compound  symmetry  functional  specific heat at 300 K [J/(g K)]
Ba₅Nb₄O₁₅  #164  DFT (r2SCAN)  0.383